Simulation summary

lithium iodide in P63mc, no. 186
functional: the relaxation of a second structure type (r²SCAN)
calculated change of the functional's gap to the rock-salt form: -0.06 eV
change of volume to the rock-salt form: -17.4 %

lithium hydride in F-43m, no. 216
functional: the relaxation of a second structure type (r²SCAN+rVV10)
calculated change of the functional's gap to the rock-salt form: -1.09 eV
change of volume to the rock-salt form: -18.6 %

zinc-blende magnesium selenide in F-43m, no. 216
functional: the relaxation of a second structure type (r²SCAN)
calculated change of the functional's gap to the rock-salt form: -0.86 eV
change of volume to the rock-salt form: -22.1 %